Computed values

compound; symmetry; case; theory; D_calc [g/cm3]; atomisation energy per atom [eV/atom]
rubidium lithium aluminum fluoride Rb₂LiAlF₆; R-3m; spin polarisation off; PBE; 3.69; 4.53